Calculated properties

Formula	Symmetry	Case	Theory	Remark	Result	experiment
bare Mo(110) slab	-	tricarbonyl(trimethylenemethane)ruthenium adsorbed on a full inhibitor layer of ethanol (bound by EtOH → C2H5O* + ½ H2; 5.9 per nm²), less one molecule per cell,, surface cell area 1.54 nm², p = 10 Pa	transition-state theory on rev-vdW-DF2//r2SCAN+rVV10	not checked against measurements; it binds more strongly between the inhibitors; the reference layer relaxed to a lower form; with estimated vibrations	base-10 logarithm of the equilibrium fractional coverage of the intact adsorbate at 250 °C, without reactions -13.1	-
the reaction SiCl2I* → SiClI* + Cl* on Si-terminated MnP-type RhSi(011) (axes b < a < c)	-	-	rev-vdW-DF2	not checked against measurements	reaction energy with each species adsorbed separately -0.62 eV	-
CHCHCHCHCHCH/γ-TiAl(110) (Al-terminated)	-	-	r2SCAN+rVV10//rev-vdW-DF2	the same calculation in rev-vdW-DF2 missed its lab check; the slab's lower magnetic state isn't used	E_f (vs. CH4(g), H2(g)) 7.13 eV	-
InGaZnO4 quenched into the amorphous state at 3 K ps⁻¹	-	Ga atom (bonded to 4 O at 1.80 to 1.89 Å), sample 8, generated by quenching, no defect introduced	r²SCAN	such values missed their lab check; a learned potential made the glass; the sign means little, as η is near 1	⁷¹Ga NMR quadrupolar coupling parameter C_Q -14.6 MHz; quadrupolar asymmetry 0.99	-
2H-molybdenum diselenide	P6_3/mmc	C-on-Se substitution (C(Se))	HSE06	-	ZPL (h⁺ capture at q = -1) 0.82 eV; d_FC (hole capture, initial charge state -1) 0.07 eV; PL band maximum ħω_max for radiative capture of a VBM hole in charge state -1 0.75 eV; emission FWHM at room temperature for hole capture in charge state -1 0.14 eV	-
dissociation of AuF2 into AuF and F in the gas phase	-	-	ωB97M-V//ωB97X-D3(BJ)	not checked against measurements; includes a large, rough spin-orbit shift	dissociation energy at 0 K 2.98 eV	-
gaseous WCpH2⁺	-	cation of: (cyclopentadienyl)dihydridotungsten	ωB97M-V//ωB97X-D3(BJ)	-	2S+1 (ground state) 3	-
gaseous Ir(C5Me5)(CO)	-	name: carbonyl(pentamethylcyclopentadienyl)iridium	B2GP-PLYP-D3(BJ)//ωB97X-D3(BJ)	not checked against measurements; a ground state's spin is unsure	vertical ionisation energy (VIE) 6.24 eV; adiabatic IP 6.08 eV; VEA 1.25 eV; adiabatic electron affinity 1.52 eV	-
interstitial Pt in amorphous TaN	-	inserted into the largest voids, then relaxed, average over sites	RPBE on r2SCAN geometries	the same calculation in r2SCAN missed its lab check; a learned potential made the glass; other atoms move most in some hops; single hops understate the barrier to diffusion	min E_m (single hop) 1.81 eV; solution energy at the saddle point of the lowest-barrier hop, relative to bulk Pt 2.46 eV	-
pristine Si(100) in the p(2×2) asymmetric-dimer structure	-	band of the symmetric C-H stretch of CH2 bonded to C and N (the higher in wavenumber of 2 such; one mode per cell) at the reacting site after the step Hf(NEtMe)4 → Hf(NEtMe)3* + NEtMe*, simulation cell of 1.2 nm²	PBEsol	not checked against measurements; the product may have lower forms; rough, from few k-points	integrated IR absorption intensity per cell, summed over both in-plane polarisations 0.8 km/mol	-
SiH2Cl* ⟶ SiHCl* + H* at the Si-terminated (011) facet of IrSi (lattice constants b < a < c)	-	-	RPBE//rev-vdW-DF2	-	activation energy from the adsorbed reactant 0.22 eV	-
A15 IrMo3	-	-	r²SCAN	the lattice has imaginary phonons at 295 K in one or more functionals	lattice parameter a 4.968 Å	a = 4.97 Å (A15)
the gas-phase ion-pair formation e⁻ + nPrCHO → CH3CH2CH2CO⁺ + H⁻ + e⁻	-	parent molecule: butanal	B2GP-PLYP-D3(BJ)//ωB97X-D3(BJ)	not checked against measurements	thermodynamic threshold (T = 0 K) 9.75 eV	-
gaseous P2H4	-	name: diphosphane	ωB97X-D3(BJ)	-	zero-point energy E_ZP 0.981 eV; harmonic wavenumber of the lowest-frequency vibration 218 cm-1; highest harmonic frequency 2467 cm-1	-
gas-phase reaction SiH3(NHMe) → SiH3 + NHMe	-	-	a collision-limit estimate on CCSD(T)//PBE0-D3(BJ)	not checked against measurements	log10 of an upper bound on the high-pressure rate constant in s⁻¹ at 200 °C -25.7; log10 of an upper bound on the high-pressure rate constant in s⁻¹ at 300 °C -18.1; log10 of an upper bound on the high-pressure rate constant in s⁻¹ at 400 °C -12.7	-
reaction 2/3 AlH3(N(CH3)3)(g) + 1/2 [CoCl2]2(g) → Co(s) + 2/3 AlCl3(g) + 2/3 N(CH3)3(g) + H2(g)	-	-	rev-vdW-DF2	this method missed its lab check, putting depositions too far uphill	reaction energy without zero-point or thermal corrections -2.71 eV; reaction Gibbs energy at 200 °C with all gaseous species at partial pressures of 1 bar -3.28 eV; reaction Gibbs energy at 300 °C with all gaseous species at partial pressures of 1 bar -3.39 eV; reaction Gibbs energy at 400 °C with all gaseous species at partial pressures of 1 bar -3.50 eV	-
the gas-phase reaction HCl + Si(OCH3)(OSiH3)3 → Si(OH)(OSiH3)3 + CH3Cl	-	second reactant: a molecular model of a methoxy group; surface modeled: silica	transition-state theory with Eckart tunneling on PW6B95-D3(BJ)//ωB97X-D3(BJ)	not checked against measurements	log10 k_HPL at 100 °C (k in cm³/molecule/s) -45.0; log10 k_HPL at 200 °C (k in cm³/molecule/s) -38.4; log10 k_HPL at 300 °C (k in cm³/molecule/s) -34.1; log10 k_HPL at 400 °C (k in cm³/molecule/s) -31.0	-
freestanding anatase (I41/amd) TiO2 (110) slab with 18 cation layers	-	zero adsorbate coverage	r2SCAN+rVV10	not checked against measurements	average bond distance in metal layer 7 counting inward from the surface (mean of top and bottom) 1.943 Å; average bond distance in metal layer 8 counting inward from the surface (mean of top and bottom) 1.946 Å; average bond distance in metal layer 9 counting inward from the surface (mean of top and bottom) 1.945 Å	-
a single Ag adatom on Ru(0001), with a full layer of H in fcc hollows	-	-	r2SCAN+rVV10	this method missed its lab check on barriers	lowest hopping diffusion barrier 0.234 eV	-
dissociation of SiHN(C(CH3)(NCH(CH3)2))(CH(CH3)2)* into SiN(C(CH3)(NCH(CH3)2))(CH(CH3)2)* and H* on Co/Si-terminated CoSi2(110)	-	-	rev-vdW-DF2	the saddle has no imaginary mode on a rigid slab; the surface itself rearranges	Si–H distance in the transition state, breaking bond 2.00 Å; q_Bader(ads) at the TS -0.50 e; ΔE_ZPE‡ for the forward reaction -0.06 eV	-
Zn in place of one Co atom 0.9 Å below the Co/Si-terminated CoSi(100) surface	-	Zn relaxes off the site	RPBE on rescaled rev-vdW-DF2 geometries	the same calculation in rev-vdW-DF2 missed its lab check on pure metals; the clean slab may be magnetic	incorporation energy of Zn in place of Co with respect to crystalline Zn and ferromagnetic crystalline Co 0.92 eV	-
polar Pca2₁ ZrO2 containing Y on 6.25% of cation sites together with compensating O-site vacancies on 1.56% of O sites	-	(001) layer strained biaxially by -2%, random alloy modelled by a single Zr30Y2O63 SQS, no domain walls, long axis as 1 and polarization direction as 3, fluorite taken as the nonpolar reference	PBEsol	not checked against measurements	C11 404 GPa; C22 370 GPa; C33 390 GPa; C23 143 GPa; C13 137 GPa; C12 191 GPa	-
gaseous CrH⁻	-	quintet, anion of: chromium monohydride	B2GP-PLYP-D3(BJ)//ωB97X-D3(BJ)	a ground state's spin is unsure	relative electronic energy of the septet state (quintet = 0) 0.07 eV	-
Nb6Zn7	R-3m	r2SCAN structure	r2SCAN+SOC	-	ρ₀λ product along a (constant mean free path approximation) 37.1 ×10⁻¹⁶ Ω m²; product of bulk resistivity and electron mean free path for current along c, with constant mean free path 24.8 ×10⁻¹⁶ Ω m²; ρλ product (constant mean free path, from the direction-averaged conductivity) 31.9 ×10⁻¹⁶ Ω m²	-
isolated neutral Al–Ar diatomic system	-	ΔE = E_pair − ΣE_atom, lowest electronic state identified	scalar-relativistic LDA	not checked against measurements	interaction energy at a separation of 0.9 Å 104.6 eV; interaction energy at a separation of 1 Å 73.45 eV; interaction energy at a separation of 1.1 Å 50.49 eV; interaction energy at a separation of 1.2 Å 34.04 eV; interaction energy at a separation of 1.3 Å 22.75 eV; interaction energy at a separation of 1.4 Å 15.19 eV	-
MoSi2(10-11) surface reaction PF2* → PF* + F* (hexagonal crystal structure, Si-terminated slab)	-	-	harmonic transition-state theory on r2SCAN+rVV10//rev-vdW-DF2	the same calculation in rev-vdW-DF2 missed its lab check on barriers; the surface itself rearranges	log10 k_fwd (s⁻¹) at 200 °C 4.9; log10 k_fwd (s⁻¹) at 300 °C 6.3; log10 k_fwd (s⁻¹) at 400 °C 7.3; log10 of the reverse rate constant in s⁻¹ at 300 °C, per site at unit coverages 3.2	-
gaseous CoOI2⁻	-	quintet, anion of: diiodooxocobalt	PBE0-D3(BJ)//ωB97X-D3(BJ)	the triplet is spin-contaminated, so the true gap may differ much	quintet-to-triplet electronic energy change 0.60 eV	-
a 6-atom Ta cluster on hydroxylated α-Al2O3(0001), with 15.3 bridging OH per nm²	-	unreacted with the surface	HSE06+D3(BJ)//r2SCAN+rVV10	the same calculation in r2SCAN+rVV10 missed its lab check; may include a change of the surface itself; rests on an intact structure that is metastable against reacting with the surface; the flat form isn't level	energy of the heaped or upright form less the flat-lying form -3.53 eV	-
CsCl-type ruthenium aluminide	-	Cr-on-Al substitution (Cr(Al))	PBEsol	not checked against measurements	defect relaxation volume -1.6 Å3; rate of change of formation energy with (001) in-plane biaxial tensile strain 24 meV/%; strain coefficient of the formation energy for uniaxial stress along [100], tension positive 8 meV/%	-
cubic gallium arsenide	-	Si–vacancy complex (Si(As)–V(As)), charge +2, atom: Si with 4 Ga at 2.33 to 2.42 Å, part of the defect	r2SCAN ΔSCF	such values missed their lab check; one k-point can split like atoms by about 0.3 eV; the frozen core may make Si's shifts 10 to 20% too large	Si 2p core-level binding energy shift relative to substitutional Si on the Ga site in charge state +1 -2.17 eV; initial-state contribution to the Si 2p core-level shift relative to substitutional Si on the Ga site in charge state +1 -2.11 eV; final-state contribution to the Si 2p core-level shift relative to Si on the Ga site in charge state +1 -0.06 eV	-
hydroxyl-covered monoclinic HfO2(-111) with OH densities of 2.3 nm⁻² (terminal) and 2.3 nm⁻² (bridging)	-	C atom (bonded to H, 2 C and Mg, and to Hf of the surface) of intact adsorbed MgCp2, adsorbed at a surface density of 0.76 × 10¹⁴ per cm²	HSE06 ΔSCF on r2SCAN+rVV10 geometries	not checked against measurements; partly dissociated, with a bond stretched by over 18%	C 1s XPS chemical shift vs. C bonded to H, 2 C and Mg in gaseous Cp2Mg -1.50 eV	-
two-dimensional GeS monolayer with the SnS-type lattice	-	at +4% strain along the armchair axis with the other axis held, uniform polarization reversal at fixed lattice	r²SCAN	not checked against measurements	ferroelectric switching barrier 822.76 meV per 4-atom cell	-